Computed values

DFT-PBEsol gives the band of the Mo-O stretch of O bonded to Mo (mixed with the Si-O stretch of O bonded to Mo and Si; the higher in wavenumber of 2 such; one mode per cell) at the reacting site after the step O-MoOCl3* + H → O-MoOCl2* + HCl (earlier: MoOCl4 binds at O-H and loses Cl as HCl) on α-cristobalite SiO2(101) with 4.9 single silanols per nm² (1.6 nm² cell) (remark: the product may have lower forms) an average length of the bonds undergoing the stretching vibration of 1.665 angstrom.